{"compound": "CdEuGeS4", "space_group": "Ama2", "method": "r2SCAN+rVV10", "remark": "in its own antiferromagnetic order", "net spin moment [Bohr magnetons per atom]": 0.00}